Formula  Space group  System  Functional  Volume [Å³/atom]
NaFeO6I  P312  at 5 GPa  PET-OMat-S (machine-learned potential)  12.3
TaMoCN  P3m1  -0.5% biaxial strain in the (0001) plane  PBEsol  10.4
BaSr3Au4Pb4  C2/m  -  PBEsol  27.9
Pt2 Se1 Te1  P4/mmm, #123  -  r2SCAN  19.8
Ni1 Zr4  I4/mmm, #139  -  SOGGA  19.5
Cd2 Se3 Te3 Zn4  P3m1, #156  -  r2SCAN  27.6
Au2 Mg3 Pt1  P4/mmm, #123  -  OFR2  16.5
Hf5MoNi4  P4/mmm  -  SevenNet-l3i5 (machine-learned potential)  16.6
Cs2Te3  Cmc21  +1% uniaxial strain along [100]  MACE-MPA-0 (machine-learned potential)  49.7
Ag4 In1 Nd1 Ni1  Pnma, #62  -  PBE  20.0
Cu1 Fe1 Pd3  Cmcm, #63  -  EAM (force field)  13.7
Ga2 In2 P1 Sb3  P3m1, #156  biaxial ε∥ = -0.8%, (0001) plane  r2SCAN  29.4